First-principles data

Mg2ZrSnO6 in P4/mmm was studied in PBE, where its lowest zone-center optical phonon frequency (negative if imaginary) equals -248.8 cm⁻¹. Within PBEsol, Zn₂SSe in R3m is found to have a lowest zone-center optical phonon frequency (negative if imaginary) of 60.71 cm⁻¹ and an average high-frequency dielectric constant of 6.745. Ta3Nb2P5 in Cm was studied in MACE-MPA-0 (machine-learned potential), where its lowest zone-center optical phonon frequency (negative if imaginary) equals 84.95 cm⁻¹. K2WAuF6 in Fm-3m was studied in CHGNet 0.3.0 (machine-learned potential), where its lowest zone-center optical phonon frequency (negative if imaginary) equals -93.81 cm⁻¹. Within PBEsol, Pb₂SSe in P3m1 is found to have a lowest zone-center optical phonon frequency (negative if imaginary) of 31.62 cm⁻¹. rock-salt LaS in Fm-3m (-1% biaxial strain in the (001) plane) was studied in PBE, where its lowest zone-center optical phonon frequency (negative if imaginary) equals 249.9 cm⁻¹. yttrium gallium nitride (YGaN₂) in I4₁/amd (on the lattice of YInN2) was studied in PBE, where its lowest zone-center optical phonon frequency (negative if imaginary) equals -237.3 cm⁻¹. In₂PN in P-4m2 (at 2 GPa) was studied in WC, where its lowest zone-center optical phonon frequency (negative if imaginary) equals 78.12 cm⁻¹. indium gallium aluminum antimonide (InGaAlSb₃) in P3m1 was studied in optB88-vdW, where its lowest zone-center optical phonon frequency (negative if imaginary) equals 37.29 cm⁻¹. Within PBE+D3(BJ), Ga₄SeS₃ in P3m1 (+1% biaxial strain in the (0001) plane) is found to have a lowest zone-center optical phonon frequency (negative if imaginary) of 19.56 cm⁻¹. paraelectric LiNbO₃ in R-3c was studied in SevenNet-l3i5 (machine-learned potential), where its lowest zone-center optical phonon frequency (negative if imaginary) equals -201.8 cm⁻¹. cesium zinc chloride (Cs₄ZnCl₆) in Im-3m was studied in PBEsol, where its lowest zone-center optical phonon frequency (negative if imaginary) equals 36.47 cm⁻¹ and its average high-frequency dielectric constant equals 2.440. Within GFN1-xTB (tight binding), PbSi₅N₈ in Pm is found to have a lowest zone-center optical phonon frequency (negative if imaginary) of 70.24 cm⁻¹. Within PBEsol, AlB2-type TiB2 in P6/mmm (at 4 GPa) is found to have a lowest zone-center optical phonon frequency (negative if imaginary) of 536.9 cm⁻¹. lithium lead nitride (LiPbN) in P4₂/mmc was studied in r²SCAN, where its lowest zone-center optical phonon frequency (negative if imaginary) equals -155.1 cm⁻¹. Within GFN1-xTB (tight binding), Al₃PAs₂ in Imm2 is found to have a lowest zone-center optical phonon frequency (negative if imaginary) of 67.65 cm⁻¹. Al₂SeS in Pmn2₁ was studied in SevenNet-0 (machine-learned potential), where its lowest zone-center optical phonon frequency (negative if imaginary) equals 48.42 cm⁻¹. Within PET-OMat-S (machine-learned potential), gadolinium yttrium nitride (GdYN₂) in P-6m2 is found to have a lowest zone-center optical phonon frequency (negative if imaginary) of 117.0 cm⁻¹. Au₂Ga intermetallic in P6₃/mmc was studied in MACE-MPA-0 (machine-learned potential), where its lowest zone-center optical phonon frequency (negative if imaginary) equals 21.00 cm⁻¹. Zr₂CSn MAX phase was studied in PBE, where its lowest zone-center optical phonon frequency (negative if imaginary) equals 65.54 cm⁻¹. Within SevenNet-0 (machine-learned potential), SnGeSi4N8 in Pm is found to have a lowest zone-center optical phonon frequency (negative if imaginary) of 86.58 cm⁻¹. Within LDA, a 2D sheet of GeSSe is found to have a lowest zone-center optical phonon frequency (negative if imaginary) of 126.0 cm⁻¹. Experiment gives SnO2 (rutile, P42/mnm) an electronic permittivity of 3.92 (low temperature) and a refractive index of 2.006. anatase-type SnO₂ was studied in r²SCAN, where its lowest zone-center optical phonon frequency (negative if imaginary) equals 153.5 cm⁻¹, its average high-frequency dielectric constant equals 3.773 and its static refractive index n(0) averaged over directions equals 1.942. Within PBEsol, a sheet of BSb (+1% biaxial strain in its plane) is found to have a lowest zone-center optical phonon frequency (negative if imaginary) of 112.1 cm⁻¹. Within SevenNet-l3i5+D3(BJ) (machine-learned potential), ScZnInO4 in R3m (-1.6% uniaxial strain along [11-20]) is found to have a lowest zone-center optical phonon frequency (negative if imaginary) of 76.19 cm⁻¹. Within PET-OMat-S (machine-learned potential), PtCoGeSi in Pm is found to have a lowest zone-center optical phonon frequency (negative if imaginary) of 79.81 cm⁻¹. Al₄PAs₂Sb in R3m (-0.5% uniaxial strain along [0001]) was studied in GFN1-xTB (tight binding), where its lowest zone-center optical phonon frequency (negative if imaginary) equals -26.03 cm⁻¹. Within PET-OMat-S (machine-learned potential), cubic perovskite LiWO₃ in Pm-3m is found to have a lowest zone-center optical phonon frequency (negative if imaginary) of -183.7 cm⁻¹. Within PBE, gallium aluminum arsenide (GaAl₂As₃) in I-4m2 (+2% biaxial strain in the (001) plane, other dimensions held) is found to have a lowest zone-center optical phonon frequency (negative if imaginary) of 81.09 cm⁻¹. Co₃Ni₄Cu intermetallic in P2/m was studied in SevenNet-0 (machine-learned potential), where its lowest zone-center optical phonon frequency (negative if imaginary) equals 116.9 cm⁻¹. A sheet of WSe2 (+3% biaxial strain in its plane) was studied in Stillinger-Weber (force field), where its lowest zone-center optical phonon frequency (negative if imaginary) equals 174.2 cm⁻¹. Within SevenNet-l3i5 (machine-learned potential), yttrium indium phosphide (YInP₂) in P4/mmm is found to have a lowest zone-center optical phonon frequency (negative if imaginary) of 20.32 cm⁻¹.